DFT results

## monoclinic Sr4Zn2As2BiSb in Cm
WC results
energy of mixing ΔE_mix (reference states: Sr2ZnAsBi and Sr2ZnAsSb, both in space group Cmc21): 0.721 meV per atom